DFT results

GFN1-xTB (tight binding) predicts that 1T-WS2 (P = 0.5 GPa) has a density of electronic states g(E) within roughly 0.2 eV on either side of the Fermi level of 0.370 states/eV per atom, an average Fermi velocity of 4.453 10⁵ m/s and an enthalpy difference with respect to the R3m structure of 261.0 meV per atom.
DFT (PBE) gives LiCa2In (Fm-3m) a density of electronic states g(E) within roughly 0.2 eV on either side of the Fermi level of 0.560 states/eV per atom and an average Fermi velocity of 3.534 10⁵ m/s.